Computed values

At the transition-state theory on r²SCAN+rVV10 (no better than guessing on published processes) level, the initial uptake of bis(ethylbenzene)molybdenum with no inhibitor on uncovered TiN(100) compared with amorphous Al2O3 having an OH density of 7.2 nm⁻² (precursor at 10 Pa) (remark: this method missed its lab check on sticking probabilities; first steps on ideal surfaces, not a film's selectivity; one patch of a glass that a learned potential made; the limits are for a further step that takes 1 s or no time; the slab has a lower form; this approach missed its lab check on selectivity; uptake on Al2O3 may be too low; uptake on TiN(100) may be too high) shows a lower bound on log₁₀(r_TiN(100)/r_Al2O3) at 150 °C of 5.8, a lower bound on log₁₀(r_TiN(100)/r_Al2O3) at 250 °C of 4.5, a lower bound on log₁₀(r_TiN(100)/r_Al2O3) at 350 °C of 3.9, an upper bound of the log10 uptake-rate ratio of TiN(100) to Al2O3 at 150 °C of 9.9, an upper bound of the log10 uptake-rate ratio of TiN(100) to Al2O3 at 250 °C of 7.3 and an upper bound of the log10 uptake-rate ratio of TiN(100) to Al2O3 at 350 °C of 8.5.